DFT results

At the MACE-MPA-0 (machine-learned potential) level, SnCoAg2 [P6_3/mmc] (remark: without LO-TO splitting) shows a highest zone-center phonon frequency of 190 cm-1.

At the PBEsol level, B19 MoRh [Pmma] (+3% shear strain between [100] and [001]) shows a lowest optical phonon at the zone centre (negative if imaginary) of 102.7 cm⁻¹.

At the optB86b-vdW level, In4CdP4Se [R3m] shows a mean electron effective mass of 0.03 m_e.

According to PET-OMAD-S (machine-learned potential), Zr2Nb2CN3 [P4mm] has a bulk modulus of 245 GPa.

According to GFN1-xTB (tight binding), Zr2S [Cmcm] has a density of states within about 0.4 eV of the Fermi level of 4.135 states/eV per atom.

According to TPSSh, RuLaBa2O6 [P-1] (+1% biaxial strain in the (100) plane) (remark: not the ground state) has a theoretical band gap of 1.48 eV.

According to HSE06, NbTaAg2Cs4Se8 [F222] has a volume of 37.1 Å³/atom.

According to HSE06, Y3ZnAl2 [P4/mmm] (on the lattice of Sc3ZnAl2) has a theoretical band gap of 0.00 eV.

According to r2SCAN, CdRbK3As2 [R3m] has a mean electron effective mass of 0.25 m_e.

At the RPA@r²SCAN level, Ga5AlN6 [P3m1] shows a formation energy of -0.79 eV/atom.

According to HSE03, PtGe2 [Fm-3m] (on the lattice of PtSn2) (remark: without LO-TO splitting) has a highest zone-center phonon frequency of 81 cm-1.

According to HSE06, Ga2PdLaSi [I4mm] has a volume of 19.4 Å³/atom.